DFT results

| Compound | System | Theory | Remark | ΔE_B(C 1s) relative to C bound to 3 H and C in the free Ga(C2H5)3 molecule [eV] | Initial-state part of the C 1s shift (relative to C bonded to 3 H and C in gaseous GaEt3) [eV] | Final-state (screening) part of the C 1s shift (relative to C bonded to 3 H and C in gaseous GaEt3) [eV] |
|---|---|---|---|---|---|---|
| a-SiO2 with OH coverage of 4.1 nm⁻² | C atom (in a molecule with no bond to the surface; bonded to 3 H and C; 0.5 Å below the adsorbate-free surface's top heavy atom) of intact adsorbed GaEt3, adsorbate coverage of 0.69 per nm² | r2SCAN ΔSCF on r2SCAN+rVV10 geometries | not checked against measurements; one small patch, and a learned potential made the glass; the surface is metastable, as it has a lower form | -0.44 | 0.46 | -0.90 |